Calculated properties

Calculations on a HfNbAu(100) slab (No. 129) (8.5 Å thick layer) with PBEsol+DMFT yield a maximum long-time d-shell magnetic moment in the paramagnetic phase of 0.194 μ_B, a largest instantaneous d-electron local moment of 1.823 μ_B and a quasi-particle mass in units of the bare band mass of 1.061.
With r2SCAN, we obtain for ordered Ta0.5Nb1.5CoSi2 (No. 5) an average nearest-neighbor distance around Nb (CN = 15) of 2.905 Å and an average nearest-neighbor distance around Ta (CN = 15) of 2.904 Å.
With HSE06, we obtain for the (111) surface of L12 Pt3Sn (Pm-3m) (11.6 Å film) a calculated band gap Eg of 0.0 eV.
Calculations on a neutral H interstitial in MgCdZnS3 (Cm) (36-atom cell) with r2SCAN+D3(BJ)-ATM yield a net spin magnetic moment per cell of 1 μ_B and a largest single-site spin moment (m_max) of 0.164 μ_B.
With r2SCAN+rVV10, we obtain for BaMnWO6 (P312) a largest single-site spin moment (m_max) of 2.643 μ_B.
With r2SCAN, we obtain for a MgAg2In(110) slab (No. 225) (7.0 Å thick layer) a WF of 4.3 eV.
With HSE12s, we obtain for the (10-11) surface of KBS2 (R-3c) (10.7 Å film) an ionization potential (IP) of 5.9 eV.
Calculations on a Ni dopant on a Pt site (Ni_Pt) in HfRhPtZn (No. 119) (1 of 8 replaced) with PBEsol yield a DOS within ~0.4 eV of EF of 0.310 states/eV per atom.
With SOGGA, we obtain for ScGa3Al3N7 (No. 8) a calculated largest gap near EF of 2.652 eV and a calculated occupied-unoccupied gap of 2.652 eV.
With r2SCAN+rVV10, we obtain for a neutral Se-on-Na antisite (site 2 of 2) in Na2BeGeSe4 (I-4) (32-atom cell, from the pure elements) (remark: doubtful) an energy of formation of 4.1 eV.
Calculations on a LaRh2Zn5(010) slab (No. 71) (3.7 Å thick layer) with r2SCAN yield a surface energy σ of 1.1 J/m2.
Calculations on a LaYCu2Si2(11-20) slab (No. 164) (8.3 Å thick layer) with AM05 (remark: doubtful: the cells may differ in a second way, such as a distortion that only some of them made, so their differences needn't come from the stated change) yield a WF of 3.2 eV.
With rVV10, we obtain for ordered Hf0.25Zr0.5Ti0.25S2 (No. 6) (remark: doubtful) an electron effective mass of 0.78 mₑ.
With r2SCAN+rVV10, we obtain for Ru2RhPt (P4mm) a DOS within ~0.2 eV of EF of 1.067 states/eV per atom and a Fermi-surface average of vF of 4.975 10⁵ m/s.
Calculations on Na substituting for Hf (12-fold site) in Hf5Te4 (I4/m) (1 in 15) with HSE06 yield a substitution energy E_sub of 1.6 eV.
Calculations on Ir substituting for Pt (next to 3 Ni and 9 Pt) in Pt3Ni4 (R-3m) (16.7% Ir) with SOGGA yield a DOS within ~0.4 eV of EF of 1.534 states/eV per atom, a degree of spin polarisation around EF of -41.55 %, a net spin magnetic moment per cell of 5.582 μ_B and a largest single-site spin moment (m_max) of 0.707 μ_B.